Computed values

We ran HSE06 hybrid DFT on the B-Sn pair ($\mathrm{B_{C}}$–$\mathrm{Sn_{C}}$) in cubic C in Fd$\bar{3}$m (charge 0, spin 1/2, about C3v symmetry, nucleus: C with 4 C at 1.52 to 1.54 Å, 3.62 Å from the atom with the most spin, mean of 3 alike) and found that its principal ¹³C hyperfine coupling constant of smallest magnitude is 12.2 MHz, its principal ¹³C hyperfine coupling constant of intermediate magnitude is 12.4 MHz, its ¹³C hyperfine tensor eigenvalue with the largest absolute value is 18.9 MHz and its core polarisation term of the ¹³C isotropic HFCC is -1.82 MHz.
When the Al-F pair ($\mathrm{Al_{Si}}$–$\mathrm{F_{i}}$) in 4H-SiC (4H polytype, charge -1, spin 1/2, on the hexagonal site of Si, about C1 symmetry, nucleus: C with 3 Si at 1.85 to 1.87 Å and 1 Al at 1.94 Å, 3.4 Å from the atom with the most spin) is calculated with HSE06 hybrid DFT (remark: this charge is never the stable one), the principal ¹³C hyperfine coupling constant of smallest magnitude is 7.69 MHz, the principal ¹³C hyperfine coupling constant of intermediate magnitude is 7.74 MHz, the ¹³C hyperfine tensor eigenvalue with the largest absolute value is 19.1 MHz and the core polarisation term of the ¹³C isotropic HFCC is -3.81 MHz.